Formula & Symmetry & Case & Method & Result \\
\hline
Ti3Ir2Zn3 & P-62m & 193Ir Mössbauer spectrum & r²SCAN & quadrupole splitting ΔE$_Q$ of Ir 0.32 mm/s; V$_{zz}$ at the Ir nucleus 2.10 ×10²¹ V/m²; iridium electric field gradient (EFG) asymmetry parameter 0.00 \\
tetragonal Fe$_5$Al$_4$Si & P4/mmm & - & r²SCAN & mean net atomic charge of Fe from Bader analysis -1.18 e; mean net atomic charge of Al from Bader analysis 1.37 e; mean net atomic charge of Si from Bader analysis 0.45 e \\
CrZrSe3 & R-3 & - & r²SCAN+SOC & chromium orbital moment m$_{orb}$ for S ∥ c -0.002 μB; zirconium orbital moment m$_{orb}$ for S ∥ c -0.020 μB; m$_L$(Cr) with spins along the a direction -0.001 μB; m$_L$(Zr) with spins along the a direction -0.012 μB \\
orthorhombic Sc$_2$GeS$_4$ & Pnma & - & r²SCAN+SOC & intrinsic Seebeck coefficient at 600 K with DOS scattering 690 μV/K \\